orthorhombic La$_{2}$Au$_{4}$Ga$_{3}$Al (space group C222), Pd$_\text{Au}$ defect (site 2 of 3), substitution level 1/12
functional: r2SCAN
DOS within ~0.4 eV of E$_{F}$: 0.484 states/eV per atom

cubic TiFe$_{4}$In (space group F$\bar{4}$3m), V$_\text{Ti}$ (q = 0) defect, 24 atoms/cell
functional: r2SCAN
remark: doubtful
average outward relaxation of the first-neighbor shell around the defect: -0.004 Å
largest displacement magnitude among host-lattice atoms: 0.089 Å

orthorhombic SrAuP (space group Immm)
functional: rev-vdW-DF2
remark: doubtful
DOS within ~0.4 eV of E$_{F}$: 0.127 states/eV per atom

VZn5Pt3 (space group Imm2)
functional: MACE-MPA-0 (machine-learned potential)
remark: doubtful: the cell and its end members may not have kept one structure
ΔE$_{mix}$ vs. I4/mmm VZn$_{8}$ and I4/mmm VPt$_{8}$: -308.3 meV per atom

triclinic Ti$_{5}$V$_{3}$O$_{16}$ (space group P1)
functional: PBEsol+DMFT
largest local d moment surviving at long times in the paramagnet: 0.980 μB
largest instantaneous d-shell moment m$_{inst}$: 1.564 μB

tetragonal Sc$_{3}$HfCu$_{2}$ (space group P4/mmm), V$_\text{Cu}$ (q = 0) defect, 24 atoms/cell
functional: HSE06
DOS within ~0.4 eV of E$_{F}$: 0.769 states/eV per atom

NiCu2Al3 (space group P4/mmm), Au substituting for Cu, 1 in 8
functional: LDA
DOS within ~0.4 eV of E$_{F}$: 0.242 states/eV per atom

orthorhombic Co$_{2}$Pt$_{2}$NiAl$_{5}$ (space group Amm2)
functional: r2SCAN
DOS within ~0.4 eV of E$_{F}$: 0.306 states/eV per atom
spin polarization near E$_{F}$: -1.54 %
G$_{VRH}$: 82.17 GPa
Young's modulus E in the Hill approximation: 214.4 GPa
maximum spin magnetic moment on a single atom: 1.111 μB
Poisson's ratio (Voigt–Reuss–Hill average): 0.305